Calculated properties

Within DFT (r2SCAN), a neutral vacant Mg site (Va$_\text{Mg}$) in Cu$_{2}$MgO$_{4}$ (space group C2/c) (periodic cell with 28 atoms) is found to have a net spin moment of the cell of 2 μB and a largest spin moment on one atom of 0.288 μB.

A neutral In antisite on the Te site (In$_\text{Te}$) (next to 3 Ga) in GaInTe$_{2}$ (space group P-6m2) (periodic cell with 32 atoms) was studied in PBE+D3(BJ) (remark: doubtful: the moment doesn't fit the electron count, so bands are partly filled on this k-mesh), where its net spin moment of the cell equals 0.556 μB and its largest spin moment on one atom equals 0.049 μB.

W on the Ta site (W$_\text{Ta}$) in NbTaLi$_{2}$O$_{6}$ (space group Amm2) (site fraction 1/4) was studied in DFT-PBE, where its net spin moment of the cell equals 0.999 μB.

Within hybrid DFT (HSE06), a neutral vacant Se site (Va$_\text{Se}$) in Sn$_{2}$SeTe (space group R-3m) (periodic cell with 28 atoms) (remark: doubtful) is found to have a net spin moment of the cell of 0.000 μB.

Within HSE06+D3(BJ), Zn on the In site (Zn$_\text{In}$) (site 2 of 2) in In$_{2}$BAlN$_{4}$ (space group I-4) (site fraction 1/10) (remark: doubtful) is found to have a net spin moment of the cell of 1 μB.

Within DFT-PBEsol, Mn on the Fe site (Mn$_\text{Fe}$) in marcasite-type iron diselenide (site fraction 1/8) (remark: doubtful) is found to have a net spin moment of the cell of 0.994 μB and a largest spin moment on one atom of 1.169 μB.

Within DFT-PBE, Mg on the Li site (Mg$_\text{Li}$) (site 4 of 5) in Li$_{5}$PCl$_{2}$ (space group P2/m) (site fraction 1/20) is found to have a net spin moment of the cell of 0.998 μB and a largest spin moment on one atom of 0.100 μB.

Within DFT-PBEsol, Br on the S site (Br$_\text{S}$) in CrCs$_{2}$S$_{2}$ (space group Ibam) (with 25% bromine) is found to have a net spin moment of the cell of 9 μB and a largest spin moment on one atom of 3.383 μB.